Computed values

Pd3Al (No. 140), germanium substituting for aluminum, 1 in 8; PBEsol; density of states within about 0.4 eV of the Fermi energy: 0.562 states/eV per atom
Ag2CuAl2 (No. 166), neutral aluminum-on-silver antisite defect, 35-atom cell; PBEsol; density of states within about 0.4 eV of the Fermi energy: 0.308 states/eV per atom
Zr3CuAl3Si2 (No. 157), indium substituting for aluminum, 1 in 9; optB88-vdW; density of states within about 0.4 eV of the Fermi energy: 0.410 states/eV per atom
Ir4ZnSn7 (Amm2), middle pair; optB88-vdW; density of states within about 0.4 eV of the Fermi energy: 0.519 states/eV per atom
Pt5Ag3 (No. 12), magnesium substituting for silver (site 1 of 2), 1 in 9; r2SCAN+SOC; density of states within about 0.4 eV of the Fermi energy: 0.762 states/eV per atom
ZrTi6N7 (I4/mmm), C substituting for N (site 1 of 4), 7.14% C; PBEsol; density of states within about 0.4 eV of the Fermi energy: 0.396 states/eV per atom
InLaGa (No. 189); PBEsol; density of states within about 0.4 eV of the Fermi energy: 0.594 states/eV per atom
TiV3O8 (Immm); PBEsol; density of states within about 0.4 eV of the Fermi energy: 0.497 states/eV per atom; spin polarization near EF: 76.03 %; highest spin moment of any atom: 0.995 Bohr magnetons; VO2–TiO2 mixing energy (P42/mnm endmembers as reference): 17.99 meV atom⁻¹
FeNi5 (No. 38), neutral iron-site vacancy, 36-atom cell; r2SCAN; density of states within about 0.4 eV of the Fermi energy: 1.026 states/eV per atom; spin polarization near EF: -70.97 %; total spin magnetic moment of the cell: 35.92 Bohr magnetons; highest spin moment of any atom: 3.178 Bohr magnetons
Cu3AsSe4 (I-42m), Ca substituting for Cu (site 1 of 2), 1 in 12; r2SCAN; density of states within about 0.4 eV of the Fermi energy: 0.350 states/eV per atom
TaPd2 (No. 71), hafnium substituting for tantalum, 1 in 9; vdW-DF2; density of states within about 0.4 eV of the Fermi energy: 0.655 states/eV per atom
Ta5VCN5 (P3m1); TASK; density of states within about 0.4 eV of the Fermi energy: 0.267 states/eV per atom
Ca3Cu3Zn8 (No. 12); v2-sregTM; density of states within about 0.4 eV of the Fermi energy: 0.425 states/eV per atom
SrIrZnGa (No. 160); HSE06; density of states within about 0.4 eV of the Fermi energy: 0.397 states/eV per atom
CaAg6Al6 (C2/m), neutral Al vacancy (site 2 of 2), 26-atom cell; PBEsol; density of states within about 0.4 eV of the Fermi energy: 0.319 states/eV per atom
YbPt2 (No. 227), gold substituting for platinum, 1 in 16; rMS-RPBEl (remark: doubtful); density of states within about 0.4 eV of the Fermi energy: 0.588 states/eV per atom
NbW6Mo (No. 65), chromium substituting for tungsten (site 2 of 3), 1 in 24; PBEsol; density of states within about 0.4 eV of the Fermi energy: 0.449 states/eV per atom
La2IrPt3Ga4 (P-4m2); r2SCAN; density of states within about 0.4 eV of the Fermi energy: 0.536 states/eV per atom
bcc V, substitutional scandium, 1 in 32; HISS; density of states within about 0.4 eV of the Fermi energy: 0.878 states/eV per atom
Mn2Fe5 (No. 2); HSE12s; density of states within about 0.4 eV of the Fermi energy: 0.370 states/eV per atom; spin polarization near EF: -33.72 %; highest spin moment of any atom: 4.065 Bohr magnetons
LiTiAlGa (No. 25); r2SCAN-L; density of states within about 0.4 eV of the Fermi energy: 0.392 states/eV per atom
ordered Sn0.125Ge0.5625Si0.3125 (No. 8), bismuth substituting for germanium (site 2 of 9), 1 in 27; LDA; density of states within about 0.4 eV of the Fermi energy: 0.158 states/eV per atom
Bi2Te3-type In2Te3 (No. 166), yttrium substituting for indium, 1 in 14; HSE06 (remark: doubtful: the cells may differ in a second way, such as a distortion that only some of them made, so their differences needn't come from the stated change); density of states within about 0.4 eV of the Fermi energy: 0.079 states/eV per atom
C15 TiCo2 (Fd-3m), Nb substituting for Co, 1 in 16; optB86b-vdW; density of states within about 0.4 eV of the Fermi energy: 1.404 states/eV per atom
Sc6Ge2PS3 (No. 2); r2SCAN; density of states within about 0.4 eV of the Fermi energy: 0.231 states/eV per atom
HfNb7Al2C6 (No. 156); LDA; density of states within about 0.4 eV of the Fermi energy: 0.254 states/eV per atom
NiAs-type NbS (P63/mmc), Te substituting for S, 1 in 18; r2SCAN+SOC; density of states within about 0.4 eV of the Fermi energy: 0.609 states/eV per atom
CaHfCu4Al2 (No. 187); r2SCAN+SOC; density of states within about 0.4 eV of the Fermi energy: 0.410 states/eV per atom
La2Pd3NiGa2 (No. 156); PBEsol; density of states within about 0.4 eV of the Fermi energy: 0.587 states/eV per atom
Sc2Hf3N4 (No. 164); BEEF-vdW; density of states within about 0.4 eV of the Fermi energy: 0.317 states/eV per atom
La5Pd2Ga (Fmmm); BEEF-vdW; density of states within about 0.4 eV of the Fermi energy: 1.263 states/eV per atom
delta′-NbN (No. 194), rhodium substituting for niobium, 1 in 18; HSE06; density of states within about 0.4 eV of the Fermi energy: 0.133 states/eV per atom